{"formula": "Zr5Se4", "sg": "I4/m", "case": "under uniaxial strain of +2% in the [110] direction, other dimensions fixed", "xc": "r2SCAN", "average nearest-neighbor distance ⟨d_NN⟩ [Å]": 2.780, "shortest Se nearest-neighbour distance [Å]": 2.761, "longest Se–neighbour distance in the first coordination sphere [Å]": 2.892}
{"formula": "Cu3ScAl2Se6", "sg": "C2", "xc": "r2SCAN+D3(BJ)-ATM", "orientationally averaged effective hole mass (harmonic average) [m₀]": 0.642}
{"formula": "hexagonal close-packed magnesium metal", "case": "+1% (0001) biaxial strain", "xc": "PBEsol", "remark": "doubtful: the k-mesh, or the interpolation on it, may be too coarse", "energy relative to the unstrained structure [meV atom⁻¹]": 0.569, "average in-plane stress (tensile positive) [GPa]": 0.635}
{"formula": "lithium ruthenate", "sg": "C2/c", "case": "C2 atomic arrangement with 56% mixed pairs", "xc": "SOGGA11", "remark": "doubtful: it includes the strain energy of another functional's geometry", "configurational energy (Immm ordering taken as zero) [meV atom⁻¹]": 2.015}